Relaxed structures from a DFT study of Pd on Zr's site at the coherent twin boundary through the cations on (111) in ZrN (Fm-3m)

They can include metastable forms and reference structures, such as a clean host or a free molecule. Learned potentials proposed many of the starting structures, and made any amorphous part.

A guest at one site (N126PdZr125), relaxed in r2SCAN:
252
Lattice="9.7285 0 0 -4.8643 8.4252 0 0 0 37.2119" pbc="T T T"
Zr 1.621 0.936 1.263
Zr 4.864 0.94 1.269
Zr 8.107 0.94 1.269
Zr -0.003 3.743 1.269
Zr 3.246 3.743 1.269
Zr 6.486 3.745 1.263
Zr -1.625 6.551 1.269
Zr 1.621 6.553 1.253
Zr 4.867 6.551 1.269
N 0.003 1.871 2.589
N 3.24 1.871 2.589
N 6.486 1.873 2.581
N -1.622 4.68 2.581
N 1.621 4.673 2.576
N 4.865 4.68 2.581
N -3.243 7.492 2.589
N -0.006 7.493 2.576
N 3.249 7.493 2.576
Zr 0.006 0.003 3.913
Zr 3.237 0.003 3.913
Zr 1.621 2.802 3.913
Zr 4.872 2.813 3.906
Zr 8.1 2.813 3.906
Zr 0.006 5.62 3.891
Zr 3.237 5.62 3.891
Zr 6.486 5.608 3.906
Zr 1.621 8.419 3.891
N 4.858 0.944 5.25
N 8.114 0.944 5.25
N -0.004 3.735 5.25
N 3.247 3.735 5.25
N -1.632 6.555 5.25
N 1.621 6.553 5.192
N 4.875 6.555 5.25
N 1.621 0.936 5.254
N 6.486 3.745 5.258
Zr 1.621 4.717 6.524
Zr 0.032 7.471 6.524
Zr 3.211 7.471 6.524
Zr 0.033 1.853 6.605
Zr 3.21 1.853 6.605
Zr 6.486 1.874 6.562
Zr -1.623 4.68 6.562
Zr 4.866 4.68 6.562
Zr -3.243 7.527 6.605
N 6.486 0.002 7.842
N 1.621 2.91 7.777
N -0.002 5.616 7.842
N 3.245 5.616 7.842
N -1.533 8.374 7.777
N 4.776 8.374 7.777
N -1.6 2.796 7.853
N 4.843 2.796 7.853
N -3.243 5.641 7.853
Zr 4.854 0.899 9.232
Zr 8.117 0.899 9.232
Zr 6.486 3.745 9.247
Zr 0.037 3.754 9.232
Zr 3.206 3.754 9.232
Zr -1.594 6.58 9.232
Zr 1.621 6.553 9.242
Zr 4.837 6.58 9.232
Pd 1.621 0.936 9.767
N -1.596 2.794 10.633
N 4.839 2.794 10.633
N -3.243 5.646 10.633
N 0.001 5.617 10.646
N 3.242 5.617 10.646
N 1.621 8.424 10.646
N 1.621 2.975 10.68
N -1.477 8.342 10.68
N 4.72 8.342 10.68
Zr 0.006 1.869 11.91
Zr 3.236 1.869 11.91
Zr 6.486 1.87 11.931
Zr -1.619 4.682 11.931
Zr 4.862 4.682 11.931
Zr -3.243 7.496 11.91
Zr 1.621 4.718 11.977
Zr 0.032 7.47 11.977
Zr 3.211 7.47 11.977
N 1.621 0.936 13.224
N 4.849 0.951 13.237
N 8.122 0.951 13.237
N -0.006 3.724 13.237
N 3.249 3.724 13.237
N 6.486 3.745 13.23
N -1.642 6.558 13.237
N 4.885 6.558 13.237
N 1.621 6.553 13.282
Zr 0.005 0.003 14.582
Zr 3.238 0.003 14.582
Zr 1.621 2.802 14.582
Zr 4.876 2.815 14.591
Zr 8.095 2.815 14.591
Zr 0.006 5.62 14.594
Zr 3.237 5.62 14.594
Zr 6.486 5.603 14.591
Zr 1.621 8.418 14.594
N 0.002 1.871 15.906
N 3.241 1.871 15.906
N 6.486 1.87 15.915
N -1.619 4.682 15.915
N 1.621 4.678 15.924
N 4.862 4.682 15.915
N -3.243 7.491 15.906
N -0.002 7.49 15.924
N 3.245 7.49 15.924
Zr 1.621 0.936 17.236
Zr 4.864 0.941 17.225
Zr 8.107 0.941 17.225
Zr -0.004 3.742 17.225
Zr 3.247 3.742 17.225
Zr 6.486 3.745 17.229
Zr -1.626 6.551 17.225
Zr 1.621 6.553 17.239
Zr 4.869 6.551 17.225
N 6.486 0 18.551
N -1.622 2.809 18.557
N 1.621 2.812 18.551
N 4.865 2.809 18.557
N -3.243 5.616 18.557
N 0 5.617 18.551
N 3.243 5.617 18.551
N -1.619 8.424 18.551
N 4.861 8.424 18.551
Zr 0.002 1.871 19.88
Zr 3.24 1.871 19.88
Zr 6.486 1.869 19.88
Zr -1.619 4.682 19.88
Zr 1.621 4.679 19.882
Zr 4.861 4.682 19.88
Zr -3.243 7.492 19.88
Zr -0.001 7.49 19.882
Zr 3.244 7.49 19.882
N 1.621 0.936 21.199
N 4.863 0.938 21.194
N 8.108 0.938 21.194
N -0.001 3.743 21.194
N 3.244 3.743 21.194
N 6.486 3.745 21.191
N -1.623 6.553 21.194
N 1.621 6.553 21.192
N 4.866 6.553 21.194
Zr -1.623 2.809 22.516
Zr 1.621 2.813 22.514
Zr 4.865 2.809 22.516
Zr -3.243 5.615 22.516
Zr 0.001 5.617 22.516
Zr 3.242 5.617 22.516
Zr -1.618 8.423 22.514
Zr 1.621 8.424 22.516
Zr 4.861 8.423 22.514
N 0.002 1.871 23.864
N 3.241 1.871 23.864
N 6.486 1.871 23.864
N -1.62 4.681 23.864
N 1.621 4.678 23.867
N 4.863 4.681 23.864
N -3.243 7.491 23.864
N -0.002 7.49 23.867
N 3.245 7.49 23.867
Zr 1.621 0.936 25.175
Zr 4.866 0.936 25.172
Zr 8.106 0.936 25.172
Zr -0.001 3.745 25.172
Zr 3.244 3.745 25.172
Zr 6.486 3.745 25.168
Zr -1.621 6.552 25.172
Zr 1.621 6.553 25.166
Zr 4.864 6.552 25.172
N 3.244 0 26.452
N 6.486 0 26.453
N 9.728 0 26.452
N -1.622 2.809 26.453
N 1.621 2.809 26.452
N 4.865 2.809 26.453
N -3.243 5.616 26.453
N 0 5.617 26.453
N 3.243 5.617 26.453
Zr 0 1.872 27.854
Zr 3.243 1.872 27.854
Zr 6.486 1.872 27.854
Zr -1.621 4.681 27.854
Zr 1.621 4.681 27.854
Zr 4.864 4.681 27.854
Zr -3.243 7.489 27.854
Zr 0.001 7.489 27.854
Zr 3.242 7.489 27.854
N 0 0 29.256
N 3.243 0 29.256
N 6.486 0 29.255
N -1.622 2.809 29.255
N 1.621 2.809 29.256
N 4.865 2.809 29.255
N -3.243 5.616 29.255
N 0 5.617 29.255
N 3.243 5.617 29.255
Zr 1.621 0.936 30.533
Zr 4.865 0.936 30.532
Zr 8.106 0.936 30.532
Zr -0.001 3.745 30.532
Zr 3.244 3.745 30.532
Zr 6.486 3.745 30.536
Zr -1.621 6.552 30.532
Zr 1.621 6.553 30.533
Zr 4.864 6.552 30.532
N 0.001 1.872 31.841
N 3.242 1.872 31.841
N 6.486 1.872 31.842
N -1.621 4.681 31.842
N 1.621 4.679 31.84
N 4.864 4.681 31.842
N -3.243 7.49 31.841
N -0.001 7.49 31.84
N 3.244 7.49 31.84
Zr -0.001 0 33.194
Zr 3.243 0 33.194
Zr 6.486 -0.001 33.193
Zr -1.621 2.808 33.193
Zr 1.621 2.809 33.194
Zr 4.864 2.808 33.193
Zr -3.243 5.617 33.193
Zr 0.001 5.617 33.193
Zr 3.242 5.617 33.193
N 1.621 0.936 34.512
N 4.864 0.937 34.512
N 8.107 0.937 34.512
N -0.001 3.744 34.512
N 3.244 3.744 34.512
N 6.486 3.745 34.514
N -1.623 6.553 34.512
N 1.621 6.553 34.514
N 4.865 6.553 34.512
Zr 0 1.872 35.825
Zr 3.242 1.872 35.825
Zr 6.486 1.87 35.826
Zr -1.62 4.682 35.826
Zr 1.621 4.679 35.821
Zr 4.862 4.682 35.826
Zr -3.243 7.489 35.825
Zr -0.001 7.49 35.821
Zr 3.244 7.49 35.821
N -1.621 2.808 37.15
N 4.863 2.808 37.15
N -3.243 5.618 37.15
N 6.486 0.001 37.152
N 1.621 2.81 37.154
N -0.001 5.616 37.152
N 3.244 5.616 37.152
N -1.62 8.424 37.154
N 4.862 8.424 37.154

A guest at one site (N126PdZr125), relaxed in r2SCAN:
252
Lattice="9.7285 0 0 -4.8643 8.4252 0 0 0 37.2119" pbc="T T T"
Pd 1.621 0.936 0.683
Zr 1.621 6.553 1.247
Zr 4.808 0.941 1.295
Zr 8.163 0.941 1.295
Zr 0.023 3.694 1.295
Zr 3.219 3.694 1.295
Zr 6.486 3.745 1.284
Zr -1.654 6.599 1.295
Zr 4.897 6.599 1.295
N 6.486 1.853 2.567
N -1.605 4.69 2.567
N 1.621 4.682 2.587
N 4.848 4.69 2.567
N 0.002 7.488 2.587
N 3.241 7.488 2.587
N -0.074 1.915 2.692
N 3.317 1.915 2.692
N -3.243 7.403 2.692
Zr 0.03 0.017 3.866
Zr 3.213 0.017 3.866
Zr 6.486 0.002 3.904
Zr 1.621 2.774 3.866
Zr -0.002 5.616 3.904
Zr 3.245 5.616 3.904
Zr 4.923 2.842 3.956
Zr 8.049 2.842 3.956
Zr 6.486 5.549 3.956
N 1.621 0.936 5.261
N 4.849 0.926 5.26
N 8.123 0.926 5.26
N 0.016 3.736 5.26
N 3.227 3.736 5.26
N 6.486 3.745 5.336
N -1.621 6.571 5.26
N 1.621 6.553 5.255
N 4.864 6.571 5.26
Zr 0 1.873 6.578
Zr 3.243 1.873 6.578
Zr 6.486 1.886 6.578
Zr -1.633 4.674 6.578
Zr 1.621 4.69 6.579
Zr 4.876 4.674 6.578
Zr -3.243 7.489 6.578
Zr 0.008 7.484 6.579
Zr 3.235 7.484 6.579
N 0.001 0 7.845
N 3.242 0 7.845
N 1.621 2.807 7.845
N 6.486 0 7.851
N -1.617 2.806 7.859
N 4.86 2.806 7.859
N -3.243 5.622 7.859
N 0 5.617 7.851
N 3.243 5.617 7.851
Zr 1.621 0.936 9.251
Zr 4.864 0.934 9.252
Zr 8.108 0.934 9.252
Zr 0.002 3.745 9.252
Zr 3.241 3.745 9.252
Zr 6.486 3.745 9.263
Zr -1.62 6.554 9.252
Zr 1.621 6.553 9.256
Zr 4.863 6.554 9.252
N 3.244 -0.001 10.653
N 6.486 0 10.655
N 9.727 -0.001 10.653
N -1.62 2.807 10.656
N 1.621 2.81 10.653
N 4.863 2.807 10.656
N -3.243 5.619 10.656
N 0 5.617 10.655
N 3.243 5.617 10.655
Zr 0 1.872 11.934
Zr 3.243 1.872 11.934
Zr 6.486 1.871 11.937
Zr -1.621 4.681 11.937
Zr 1.621 4.681 11.94
Zr 4.864 4.681 11.937
Zr -3.243 7.489 11.934
Zr 0.001 7.489 11.94
Zr 3.242 7.489 11.94
N 1.621 0.936 13.241
N 4.864 0.938 13.242
N 8.107 0.938 13.242
N -0.002 3.743 13.242
N 3.245 3.743 13.242
N 6.486 3.745 13.242
N -1.623 6.552 13.242
N 1.621 6.553 13.241
N 4.866 6.552 13.242
Zr 0 0 14.59
Zr 3.243 0 14.59
Zr -1.621 2.808 14.592
Zr 1.621 2.809 14.59
Zr 4.864 2.808 14.592
Zr -3.243 5.617 14.592
Zr 0.002 5.618 14.591
Zr 3.241 5.618 14.591
Zr 1.621 8.423 14.591
N 0.001 1.872 15.913
N 3.242 1.872 15.913
N 6.486 1.872 15.912
N -1.621 4.681 15.912
N 1.621 4.68 15.914
N 4.864 4.681 15.912
N -3.243 7.49 15.913
N -0.001 7.489 15.914
N 3.244 7.489 15.914
Zr 1.621 0.936 17.224
Zr 4.865 0.937 17.225
Zr 8.106 0.937 17.225
Zr -0.001 3.745 17.225
Zr 3.244 3.745 17.225
Zr 6.486 3.745 17.224
Zr -1.621 6.552 17.225
Zr 1.621 6.553 17.224
Zr 4.864 6.552 17.225
N 0 0 18.55
N 3.243 0 18.55
N 6.486 -0.001 18.552
N -1.622 2.809 18.552
N 1.621 2.808 18.55
N 4.864 2.809 18.552
N -3.243 5.617 18.552
N 0.001 5.617 18.552
N 3.242 5.617 18.552
Zr 0.001 1.872 19.878
Zr 3.242 1.872 19.878
Zr 6.486 1.873 19.878
Zr -1.622 4.68 19.878
Zr 1.621 4.68 19.879
Zr 4.865 4.68 19.878
Zr -3.243 7.49 19.878
Zr -0.001 7.489 19.879
Zr 3.243 7.489 19.879
N 1.621 0.936 21.191
N 4.865 0.936 21.191
N 8.107 0.936 21.191
N 0 3.745 21.191
N 3.243 3.745 21.191
N 6.486 3.745 21.19
N -1.621 6.553 21.191
N 1.621 6.553 21.191
N 4.864 6.553 21.191
Zr 0.001 0 22.512
Zr 3.242 0 22.512
Zr 6.486 0 22.512
Zr -1.622 2.808 22.511
Zr 1.621 2.808 22.512
Zr 4.864 2.808 22.511
Zr -3.243 5.617 22.511
Zr 0 5.617 22.512
Zr 3.243 5.617 22.512
N 0 1.872 23.861
N 3.243 1.872 23.861
N 6.486 1.872 23.861
N -1.621 4.681 23.861
N 1.621 4.681 23.861
N 4.864 4.681 23.861
N -3.243 7.489 23.861
N 0.001 7.489 23.861
N 3.242 7.489 23.861
Zr 1.621 0.936 25.166
Zr 4.864 0.937 25.167
Zr 8.107 0.937 25.167
Zr -0.001 3.744 25.167
Zr 3.244 3.744 25.167
Zr 6.486 3.745 25.167
Zr -1.622 6.553 25.167
Zr 1.621 6.553 25.168
Zr 4.865 6.553 25.167
N -0.001 0 26.449
N 3.243 0 26.449
N -1.621 2.808 26.447
N 1.621 2.809 26.449
N 4.863 2.808 26.447
N -3.243 5.618 26.447
N 0.001 5.618 26.447
N 3.241 5.618 26.447
N 1.621 8.423 26.447
Zr 0.001 1.872 27.849
Zr 3.242 1.872 27.849
Zr 6.486 1.873 27.849
Zr -1.622 4.681 27.849
Zr 4.864 4.681 27.849
Zr -3.243 7.49 27.849
Zr 1.621 4.68 27.85
Zr -0.001 7.49 27.85
Zr 3.244 7.49 27.85
N -1.623 2.809 29.246
N 4.865 2.809 29.246
N -3.243 5.615 29.246
N 6.486 0 29.252
N 1.621 2.81 29.252
N 0 5.617 29.252
N 3.243 5.617 29.252
N -1.62 8.424 29.252
N 4.863 8.424 29.252
Zr 1.621 0.936 30.525
Zr 4.864 0.942 30.526
Zr 8.107 0.942 30.526
Zr -0.006 3.742 30.526
Zr 3.248 3.742 30.526
Zr 6.486 3.745 30.537
Zr -1.627 6.55 30.526
Zr 4.87 6.55 30.526
Zr 1.621 6.553 30.512
N 0.001 1.872 31.841
N 3.242 1.872 31.841
N 6.486 1.868 31.829
N -1.617 4.683 31.829
N 1.621 4.682 31.824
N 4.86 4.683 31.829
N -3.243 7.49 31.841
N 0.001 7.488 31.824
N 3.242 7.488 31.824
Zr 0.003 0.001 33.191
Zr 3.24 0.001 33.191
Zr 6.486 0.003 33.185
Zr 1.621 2.805 33.191
Zr 4.875 2.815 33.183
Zr 8.096 2.815 33.183
Zr -0.002 5.615 33.185
Zr 3.245 5.615 33.185
Zr 6.486 5.605 33.183
N 1.621 0.936 34.519
N 4.847 0.948 34.518
N 8.125 0.948 34.518
N -0.001 3.723 34.518
N 3.244 3.723 34.518
N 6.486 3.745 34.526
N -1.64 6.562 34.518
N 1.621 6.553 34.476
N 4.883 6.562 34.518
Zr -0.004 1.875 35.834
Zr 3.247 1.875 35.834
Zr 6.486 1.862 35.831
Zr -1.613 4.686 35.831
Zr 1.621 4.716 35.764
Zr 4.856 4.686 35.831
Zr -3.243 7.484 35.834
Zr 0.031 7.471 35.764
Zr 3.212 7.471 35.764
N 1.621 2.995 37.094
N -1.46 8.332 37.094
N 4.702 8.332 37.094
N 6.486 0.007 37.164
N -1.614 2.804 37.162
N 4.857 2.804 37.162
N -3.243 5.625 37.162
N -0.006 5.613 37.164
N 3.249 5.613 37.164
